DFT results

compound  symmetry  method  result  experiment
Ga3Ta5C  P6_3/mcm, No. 193  r²SCAN  bulk elastic modulus 211 GPa  -
dimanganese nitride  P4_2/mnm, No. 136  r²SCAN  crystallographic density Dx 6.03 g/cc; energy relative to competing phases 5 meV per atom; cohesive energy 4.24 eV/atom; DOS(EF) 0.29 per eV per atom  Mn2N (phase not stated): density = 6.51 g/cm³ (X-ray)